Calculated properties

CuAu-ordered GaAs<sub>0.5</sub>P<sub>0.5</sub>; GW (G0W0@PBE); theoretical bandgap energy 1.57 eV [measured: GaAs0.5P0.5 (alloy, F-43m): band gap 2.05 eV]
(11-20) ordered Mo<sub>0.5</sub>W<sub>0.5</sub>N surface (#187), 8.5 Å thick film; DFT-r2SCAN; theoretical bandgap energy 0.00 eV
(100) Ga<sub>3</sub>AsSb<sub>2</sub> surface (#119), 6.3 Å thick film; DFT (LDA); theoretical bandgap energy 0.00 eV
(010) Au<sub>2</sub>K<sub>2</sub>GeSe<sub>4</sub> surface (#70), 14.0 Å thick film; HSE06@PBE; theoretical bandgap energy 2.22 eV
TlLuPI (#160), freestanding sheet, N = 3 layers; HSE06@PBE; theoretical bandgap energy 1.44 eV
(10-10) wurtzite aluminum antimonide surface (#186), 7.5 Å thick film; PBE0@PBE; theoretical bandgap energy 2.35 eV [measured: bulk AlSb (phase not stated): band gap 1.65 eV (77 K, indirect)]
CuPt-ordered Ga<sub>0.5</sub>In<sub>0.5</sub>As (#160); DFT-HSE06; theoretical bandgap energy 0.48 eV [measured: Ga0.5In0.5As (alloy, F-43m): band gap 0.72 eV (polycrystal, 300 K, direct, n = 5e16 to 2.5e18 cm-3, photoconductivity)]
ordered In<sub>0.25</sub>Ga<sub>0.75</sub>Se (#8), freestanding sheet, N = 2 layers; HSE06@PBE; theoretical bandgap energy 1.94 eV
(010) ordered Sn<sub>0.5</sub>Si<sub>0.5</sub>O<sub>2</sub> surface (#18), 4.9 Å thick film; PBE0@PBE; theoretical bandgap energy 5.57 eV
NiS, (001) film, about 14 Å thick, with Te for the outermost S; DFT-PBEsol; theoretical bandgap energy 0.00 eV
SnSTe, freestanding sheet; DFT-HSE06; theoretical bandgap energy 0.00 eV
Al<sub>2</sub>InScO<sub>6</sub> (#146); DFT-r2SCAN; theoretical bandgap energy 4.31 eV